First-principles data

We ran scalar-relativistic r2SCAN on an isolated pair of neutral Cd and Re atoms (lowest electronic state found) and found that its ΔE from the lowest to the next-lowest electronic configuration found at R = 0.9 Å is 0.51 eV, its ΔE from the lowest to the next-lowest electronic configuration found at R = 1 Å is 0.84 eV, its ΔE from the lowest to the next-lowest electronic configuration found at R = 1.3 Å is 0.81 eV, its ΔE from the lowest to the next-lowest electronic configuration found at R = 1.4 Å is 0.17 eV, its ΔE from the lowest to the next-lowest electronic configuration found at R = 1.5 Å is 0.03 eV and its ΔE from the lowest to the next-lowest electronic configuration found at R = 1.6 Å is 0.13 eV.

When chlorine on Si sites in the B20 CoSi(001) / Ti-terminated TiN(111) coincidence interface (interfacial solute density of one atom per 1.15 nm², 6:15 surface cells in coincidence at 0°, TiN side strained by 1.5% and -2.4%) is calculated with PBEsol (remark: the same calculation in r2SCAN missed its lab check; an idealized interface, with no sites tried inside the TiN; the interface was relaxed in a higher electronic state; the conductor would break within itself first), the Rice-Wang strengthening energy per solute atom (positive = strengthening, negative = embrittling), solute remaining on the TiN surface is -3.11 eV.

When a missing O atom (VO) in α-Al2O3 (charge +1, spin 1/2, about C2 symmetry, nucleus: O with 4 Al at 1.86 to 2.00 Å, 1.93 Å from the atom with the most spin, mean of 2 alike) is calculated with r2SCAN on HSE06 geometries, the ¹⁷O nuclear quadrupole coupling e²Qq/h is 1.79 MHz and the Voronoi atomic spin population ρ is 0.033 electrons.

When the H3O⁺-promoted hydrolysis of the Si–N bond of the Si3N4 model cluster Si(NH2)2F-NH2 in water (3 extra explicit H2O, [etchant] = 1 M, associative pathway) is calculated with B3LYP-D4/C-PCM (remark: this method missed its lab check; ωB97M-V's Si-N barriers are far below those from measured etch rates), the free energy rise between the two structures that determine the ωB97M-V barrier (25 °C) is 45.7 kJ mol⁻¹.

We ran HISS on one added water molecule (whole or as two hydroxyls) in amorphous In-Ga-Zn oxide (In:Ga:Zn = 2:1:2) (at a site beside a void where it rests at charge 0 as two hydroxyls, with O bonded to Ga at 2.10 Å, Zn at 2.19 Å, In at 2.28 Å, and O bonded to Ga at 1.92 Å, Zn at 2.20 Å, In at 2.22 Å, Fermi level at the conduction band minimum, against water vapour) (remark: a learned potential made the glass; not checked against measurements, and a related check on crystals missed; without dispersion; one site in one model) and found that its charged-state formation energy (q = 0) is -0.26 eV.

We ran r2SCAN+rVV10//rev-vdW-DF2 on H atom transfer from adsorbed TiHI3 to the Al-terminated Al3Ti(110) surface, leaving TiI3* (remark: the same calculation in rev-vdW-DF2 missed its lab check; the saddle has no imaginary mode on a rigid slab) and found that its activation energy (Ea) relative to the adsorbed reactant state is 0.46 eV.

We ran r2SCAN with semicore states on an O atom (bonded to 2 In, 1 Ga and 1 Zn at 1.91 to 2.28 Å) in non-crystalline In–Ga–Zn oxide with [In]:[Ga]:[Zn] = 1:3:6 (defect-free, melt-quenched sample 1) (remark: such values missed their lab check; a learned potential made the glass; the sign means little, as η is near 1) and found that its ¹⁷O quadrupole coupling C_Q (eQV_zz/h) is -2.65 MHz.

We ran ωB97X-D3(BJ) on gaseous Ti(SiH3)(OMe)3 (name: trimethoxo(silyl)titanium) and found that its zero-point energy is 4.095 eV.